DFT results

DFT-PBEsol run on IrAl (space group Pm-3m), aluminum atoms randomly occupying iridium lattice sites, 11.8 defects per 100 lattice sites, i.e. 24% of the Ir sublattice (remark: a cell changed shape, which a film might not allow) finished: typical nearest-neighbour Ir–Ir separation = 2.89 Å, typical nearest-neighbor distance from Ir to Al = 2.55 Å, typical nearest-neighbour Al–Al separation = 2.67 Å